At the DFT-PBEsol level, cubic cesium antimonide (uniaxial strain ∥ [110]: +2.4%) (remark: doubtful) shows a mean electronic dielectric constant ε_∞ of 8.138 and an isotropically averaged refractive index n(λ → ∞) of 2.853. In experiments on unstrained Cs3Sb (phase not stated), the refractive index is 1.98 (at 405 nm).